Calculations on the complex formed by a carbon-for-silicon substitution and a carbon-for-silicon substitution in α-quartz SiO2 (space group P3221) (charge +1, spin 1/2, about C1 symmetry, nucleus: Si with 4 O at 1.61 Å, 3.53 Å from the atom with the most spin) with PBEsol on HSE06 geometries (remark: the isotropic part lacks core polarization) yield an isotropic ²⁹Si hyperfine coupling a of 1.97 MHz and an axial ²⁹Si hyperfine coupling b (A∥ = a + 2b) of -0.53 MHz.